Calculations on an Al_{Hf} center in Bi₂CaHfO₆ [R3] (growth conditions most conducive to defect formation) with r2SCAN with HSE06 band edges yield a defect formation energy E^f for a mid-gap Fermi level of 0.18 eV.

Calculations on a V_{O} center in Si₄₀N₄₀O₂₀ glass (averaged over sites) with HSE06 (remark: this method failed its lab check in oxides; a learned potential made the glass; only 5 of 12 sites gave a value) yield an effective U for charge state 0 of 2.73 eV.